Crystal, Space group, System, Functional, Electron affinity [eV]
BiSbSe₂Te, "R3̄m, rhombohedral", "freestanding sheet, 2L", HSE06@PBE, 4.57
(110) N₅Sc₄Y surface, "I4/m, tetragonal", 10.2 Å thick, PBEsol, 3.43